Calculated properties

We ran ωB97M-V//ωB97X-D3(BJ) on dissociative electron attachment to gas-phase ReOF yielding ReF⁻ + O (remark: not checked against measurements) and found that its minimum energy thermochemically required for the reaction at 0 K is 5.29 eV. We ran DFT (LDA) on Al-doped wurtzite Zn0.67Mg0.33O with Al on 8.33% of cation sites and charge-compensating vacancies on 4.17% of cation sites (zero stress, one Zn26Mg16Al4O48 special quasirandom structure (SQS), single-domain) (remark: the same calculation in r2SCAN+rVV10 missed its lab check) and found that its d33 is 25.4 pm/V, its d31 is -10.3 pm/V, its d15 is -11.5 pm/V and its effective piezoelectric coefficient d33,f of a clamped film along c is 11.48 pm/V. When the reaction O-H* + SiMe2(nBu)(NMe2) → O-SiMe2(nBu)* + HNMe2 (SiMe2(nBu)(NMe2) = butyl(dimethylamino)dimethylsilane) on amorphous HfO2 with 6.7 OH/nm² (1.19 nm² supercell) is calculated with ωB97M-V//r2SCAN+rVV10 (remark: not checked against measurements; one patch of a glass that a learned potential made), the reaction energy from the separated reactants to the adsorbed products is -2.05 eV, the reaction energy from the separated reactants to the separated products is -1.22 eV and the E_des of the gaseous product is 0.83 eV. We ran r2SCAN+rVV10 on the 180° polarization domain wall on the (100) plane of orthorhombic ZrO2 (space group No. 29, Pca2_1) (with the tetragonal pattern reversed and the polar layers in register, at +2% biaxial strain across the polar axis) and found that its average zirconium bond length within a domain is 2.181 Å, its average length of the bonds formed by Zr at the domain boundary is 2.190 Å and its mean zirconium bond length at the transition state of the moving domain wall is 2.180 Å. We ran RPBE//rev-vdW-DF2 on CH2NH(a) → CHNH(a) + H(a) on RhAl(110)-Al/Rh and found that its forward barrier Ea,fwd, referenced to the adsorbed reactant is 0.35 eV and its transition-state energy referenced to the vapor-phase reactant is -0.19 eV. When gaseous SiH2(PH3) (name: dihydrido(phosphine)silicon) is calculated with ωB97M-V//ωB97X-D3(BJ) (remark: not checked against measurements), the ionization energy without geometry relaxation is 8.09 eV, the adiabatic ionisation energy is 7.48 eV, the EA (adiabatic) is 0.06 eV and the vertical detachment energy (VDE) of the anion is 0.73 eV. We ran r2SCAN molecular dynamics on a recoiling Si atom in Si (Fd-3m) (bonded to 4 Si, 144-atom cell at 0 K, kicked along [0.03 -1 0.37], 43° from pointing at a bonded neighbour, on a line that passes 1.2 Å from the Si atom 4.3 Å ahead) and found that its maximum kinetic energy of any atom other than the PKA at a recoil energy of 17.2 eV is 4.1 eV. We ran r2SCAN-D4//ωB97X-D3(BJ) on the gas-phase dissociative electron attachment e⁻ + HNEt2 → CH3CH2NHCH2CH2⁻ + H (parent molecule: diethylamine) (remark: not checked against measurements) and found that its minimum energy thermochemically required for the reaction at 0 K is 3.99 eV. When nickel-doped tetragonal HfO2 (space group P42/nmc) with Ni on 6.25% of its cation sites and compensating vacancies on 3.12% of its O sites (fully relaxed, single Hf30Ni2O62 SQS) is calculated with r2SCAN+rVV10 (remark: not checked against measurements; the tetragonal cell is distorted, and is tetragonal only on average), the direction-averaged optical permittivity is 4.72. We ran DFT (PBEsol) on an individual ruthenium atom adsorbed on the (110) surface of tantalum under an equibiaxial compressive strain of 1.5% (remark: not checked against measurements) and found that its lowest hopping diffusion barrier is 0.628 eV. When the polar Pca2₁ phase of HfO2 with 6.25 cat.% Y and F on 3.12% of anion sites (fully relaxed, single Hf30Y2O62F2 SQS) is calculated with r2SCAN+rVV10, the mean strain-clamped static permittivity, electronic plus ionic is 20.6, the εa at fixed strain (static, long axis) is 18.4, the static dielectric constant along b at fixed strain is 22.0 and the polar-axis (c) static dielectric constant, strain-clamped is 21.4. When the (31-41) twin in hcp Ru is calculated with DFT (r2SCAN), the largest interstitial site radius, taken to the nearest atomic centre rather than the atom's surface is 2.01 Å. When Ge (Fd-3m) with P on 0.781% of the Ge sites (3.4×10²⁰ cm⁻³) (periodic array of neutral dopants, at the undoped r2SCAN lattice, no spin-orbit coupling, conduction band edge taken at L) is calculated with DFT (r2SCAN) (remark: the same calculation in HSE06 missed its lab check; the band edge that is followed isn't the host's outermost in this method), the theoretical Eg(charged) − Eg(neutral) for the undoped host with as many extra electrons in jellium is -0.003 eV. When gaseous CHFBr (name: bromofluoromethyl radical) is calculated with binary-encounter-Bethe (BEB) theory on Hartree-Fock orbitals with an ωB97M-V threshold (remark: not checked against measurements), the peak electron-impact TICS is 6.71 Å² and the E(σ_max) for electron-impact ionization is 78 eV. When gaseous TaO(OH)3⁺ (doublet, cation of: trihydroxooxotantalum) is calculated with ωB97X-D3(BJ), the net Hirshfeld charge on the Ta atom is 1.13 e, the Hirshfeld partial charge on the terminal oxygen bound to the central tantalum is -0.11 e, the q_min (Hirshfeld, one OH ligand) is -0.02 e, the highest Hirshfeld charge on an OH ligand is 0.00 e, the Hirshfeld atomic spin population of tantalum is 0.03 and the Hirshfeld spin density on the terminal O of the central Ta atom is 0.91. When CH3CN on the Co/Si-terminated (100) surface of CoSi is calculated with optB88-vdW//rev-vdW-DF2 (remark: the same calculation in rev-vdW-DF2 missed its lab check), the adsorption energy E_ads (negative = bound) is -1.27 eV and the E_f [CH4(g)/NH3(g)/H2(g) reference] is 2.03 eV. We ran DFT (PBEsol) on tetragonal (P42/nmc) ZrO2 with Al on 6.25% of the cation sites and compensating vacancies on 1.56% of the O sites (clamped to the polar phase's (001) plane at 0% biaxial strain, in its own lowest orientation, one quasi-random Zr30Al2O63 cell) (remark: the same calculation in r2SCAN+rVV10 missed its lab check) and found that its film energy relative to the polar orthorhombic phase (Pca2_1) film is 1.9 meV per formula unit. We ran ωB97X-D3(BJ) on gaseous InHFCl⁺ (doublet, cation of: chlorofluorohydridoindium) and found that its In–H interatomic distance is 1.644 Å, its In–F interatomic distance is 1.879 Å, its In–Cl interatomic distance is 2.666 Å, its θ_Cl-In-F is 81 deg, its θ_Cl-In-H is 113 deg and its θ_F-In-H is 165 deg. When a Si atom (in C3H9O3Si; bonded to 3 O, and to O of the surface) of the adsorbed product of the step O-H* + SiPh(OMe)3 → O-Si(OMe)3* + C6H6 on OH-terminated α-cristobalite SiO2(101) bearing 4.9 single Si–OH groups per square nanometer (adsorbed at a surface density of 0.61 × 10¹⁴ per cm²) is calculated with PBEsol ΔSCF on r2SCAN+rVV10 geometries (remark: not checked against measurements; the product may have lower forms), the core-level Si 2p3/2 binding-energy shift (relative to Si bonded to 3 O and C in gaseous SiPh(OMe)3) is 1.27 eV. When aqueous [WCl5(H2O)] (octahedral, doublet) is calculated with B3LYP-D4/C-PCM with no outer waters, the d(O–H) of the most positively charged hydrogen is 0.974 Å, the zero-point energy (ZPE) is 80.3 kJ/mol and the tungsten coordination number (CN) is 6. When an In atom (bonded to 6 O; 3.74 Å from the defect) at interstitial H (charge -1; as H on metal; nearest metals Ga at 1.6 Å, Zn at 3.0 Å, In at 3.0 Å, Zn at 3.1 Å and Ga at 3.2 Å) in amorphous InGaZnO4 quenched at 270 K/ps is calculated with LAK on r2SCAN geometries (remark: such values missed their lab check, which had only other elements; a learned potential made the glass; usually not the lowest form at this charge; includes a lasting rearrangement of the glass), the ¹¹⁵In quadrupolar coupling constant C_Q is -304 MHz. We ran r2SCAN-D4//ωB97X-D3(BJ) on the gas-phase dissociation GeF3(OH) → GeF2(OH) + F (remark: not checked against measurements) and found that its dissociation energy at 0 K is 5.22 eV. We ran hybrid DFT (HSE06) on a Si vacancy with added 2 H near the interface of SiO2 on the polar faces of 4H-SiC (3.2 Å into the 4H-SiC from interface 1, the Si face, (0001), of 4H-SiC against SiO2) (remark: one site in one model; a broken-symmetry spin state; this method missed its lab check) and found that its ε(0/-1) − E_VBM, 4H-SiC is 1.38 eV. We ran RPBE on a Ni substitutional on Al (NiAl) in Al3Ti (titanium trialuminide) (#139) (Al 2b site, D0_22 structure) (remark: it's magnetic in only some functionals) and found that its μ_Ni of the defect atom (local, > 0 if aligned with the cell moment) is 0.00 Bohr magnetons.